Calculated properties

Formula & Space group & Method & Remark & Result \\
\hline
CrCS & Pmn2$_1$ & SevenNet-l3i5 (machine-learned potential) & doubtful: it relaxed to a cell whose proportions differ from the given one's by over 8% & VRH shear modulus G 45.14 GPa; VRH-averaged elastic modulus E 122.7 GPa; Voigt-Reuss-Hill Poisson ratio ν$_{VRH}$ 0.359; polycrystalline longitudinal elastic wave velocity v$_l$ 6.587 km/s; transverse wave speed c$_T$ in a polycrystalline solid 3.089 km/s; Debye temperature (elastic) 462.2 K \\
intermetallic Ag$_3$Cu$_3$In$_2$ & Pmm2 & MACE-MPA-0 (machine-learned potential) & doubtful: it relaxed to a cell whose proportions differ from the given one's by over 8% & VRH shear modulus G 13.47 GPa; VRH-averaged elastic modulus E 37.39 GPa; Voigt-Reuss-Hill Poisson ratio ν$_{VRH}$ 0.388 \\
HgZnSeTe & R3m & Stillinger-Weber (force field) & - & VRH shear modulus G 20.70 GPa; VRH-averaged elastic modulus E 54.99 GPa; elastic modulus C$_{11}$ 79.57 GPa; elastic modulus C$_{12}$ 38.72 GPa; elastic modulus C$_{13}$ 38.31 GPa; elastic modulus C$_{33}$ 92.05 GPa \\
CuGaSe2 & P-4m2 & GGA-PBEsol & doubtful & VRH shear modulus G 29.14 GPa; VRH-averaged elastic modulus E 76.91 GPa; elastic modulus C$_{11}$ 114.7 GPa; elastic modulus C$_{12}$ 39.10 GPa; elastic modulus C$_{13}$ 58.93 GPa; elastic modulus C$_{33}$ 96.69 GPa \\